DFT results

Formula & Symmetry & Case & Method & Result \\
\hline
MnSb$_{2}$Sc$_{3}$Zr$_{3}$ & P$\bar{6}$2m, #189 & - & optB88-vdW & mean density of states in a window of roughly ±0.4 eV centred on E$_{F}$ 1.109 states/eV per atom; near-E$_{F}$ spin polarization 12.78 %; maximum spin magnetic moment on a single atom 1.490 μB \\
NiPtFe$_{2}$N & P4/mmm & Co substitutional on Ni, site fraction 1/6 & DFT-PBEsol & mean density of states in a window of roughly ±0.4 eV centred on E$_{F}$ 0.845 states/eV per atom; near-E$_{F}$ spin polarization -52.64 %; total magnetization of the cell 37.27 μB; maximum spin magnetic moment on a single atom 2.452 μB \\
ScZrRuAg & P4mm & neutral Ru vacancy, 32-atom cell & DFT-r2SCAN & mean density of states in a window of roughly ±0.4 eV centred on E$_{F}$ 0.757 states/eV per atom \\
Mg2YCu9 & R-3m & Au substituting for Cu (site 1 of 3), 3.7% Au & DFT-r2SCAN & mean density of states in a window of roughly ±0.4 eV centred on E$_{F}$ 0.410 states/eV per atom \\
Nb$_{2}$Se$_{3}$Te$_{3}$ & Pm, #6 & - & DFT (LDA) & mean density of states in a window of roughly ±0.4 eV centred on E$_{F}$ 0.476 states/eV per atom \\
NiPt2Ag5 & Cmmm & - & DFT-HSE06 & mean density of states in a window of roughly ±0.4 eV centred on E$_{F}$ 0.247 states/eV per atom; near-E$_{F}$ spin polarization -5.99 %; polycrystalline shear modulus in the Voigt-Reuss-Hill approximation 32.95 GPa; E$_{VRH}$ 90.99 GPa; maximum spin magnetic moment on a single atom 1.006 μB; Poisson's ratio ν$_{H}$ in the Hill approximation 0.381 \\
Al$_{4}$TaTi & Cmcm, #63 & Ag-on-Ti substitution, 1 out of 6 & LAK & mean density of states in a window of roughly ±0.4 eV centred on E$_{F}$ 0.382 states/eV per atom \\
FeIr$_{3}$ & Pm$\bar{3}$m, #221 & Mo-on-Fe substitution, 1 out of 8 & r²SCAN-L & mean density of states in a window of roughly ±0.4 eV centred on E$_{F}$ 0.974 states/eV per atom; near-E$_{F}$ spin polarization 19.93 %; total magnetization of the cell 24.66 μB; maximum spin magnetic moment on a single atom 2.989 μB \\
CaLa$_{2}$Mg$_{5}$ & C2/m, #12 & neutral La antisite on the Ca site, 32-atom simulation cell & r²SCAN+rVV10 & mean density of states in a window of roughly ±0.4 eV centred on E$_{F}$ 0.787 states/eV per atom \\
rock-salt cadmium(II) selenide & - & - & OFR2 & mean density of states in a window of roughly ±0.4 eV centred on E$_{F}$ 0.321 states/eV per atom \\
ZrTiSi & P31m & neutral Zr vacancy, 27-atom cell & DFT-r2SCAN & mean density of states in a window of roughly ±0.4 eV centred on E$_{F}$ 0.756 states/eV per atom \\
CrMo$_{2}$N$_{2}$Ta & P4mm, #99 & neutral Ta antisite on the Cr site, 24-atom simulation cell & OFR2 & mean density of states in a window of roughly ±0.4 eV centred on E$_{F}$ 0.376 states/eV per atom; near-E$_{F}$ spin polarization 14.78 %; total magnetization of the cell 6.038 μB; maximum spin magnetic moment on a single atom 2.499 μB \\